compound & system & functional & remark & isotropic ⁶⁹Ga hyperfine coupling a [MHz] & axial ⁶⁹Ga hyperfine coupling b (A∥ = a + 2b) [MHz] \\
\hline
α-GaN & Fe$_{\mathrm{Ga}}$-H$_{\mathrm{i}}$ associate, charge +1, spin 5/2, about C3v symmetry, nucleus: Ga with 4 N at 1.90 to 2.01 Å and 1 Fe at 2.65 Å, 2.65 Å from the atom with the most spin, mean of 3 alike & DD-PBE0 on HSE06 geometries & the isotropic part lacks core polarization & 2.01 & 0.84 \\